crystal	space group	system	functional	remark	result
orthorhombic ZrSi2	Cmcm	stoichiometric crystal	PBEsol + transition-state theory with r2SCAN vibrations	the same calculation in r2SCAN missed its lab check on diffusion in compounds; a lower path may exist	diffusion activation energy Q of Zr along [100] for net transport, not tracer diffusion, at 300 °C 4.93 eV; lg D of Zr parallel to a at 100 °C, mass-transport diffusivity rather than tracer diffusivity, D in cm² s⁻¹ -66.2; lg D of Zr parallel to a at 300 °C, mass-transport diffusivity rather than tracer diffusivity, D in cm² s⁻¹ -43.0; lg D of Zr parallel to a at 400 °C, mass-transport diffusivity rather than tracer diffusivity, D in cm² s⁻¹ -36.5
cubic AlZr3	Pm-3m	0.2 at.% excess Zr	RPBE + transition-state theory with r2SCAN vibrations	the same calculation in r2SCAN missed its lab check on diffusion in compounds; leaves out a mechanism that could be faster; a lower path may exist	activation energy for net-transport (not tracer) diffusion of Zr at 300 °C 3.16 eV; log₁₀(D / cm² s⁻¹) for net Zr transport at 100 °C (non-tracer) -42.3; log₁₀(D / cm² s⁻¹) for net Zr transport at 300 °C (non-tracer) -27.4; log₁₀(D / cm² s⁻¹) for net Zr transport at 400 °C (non-tracer) -23.3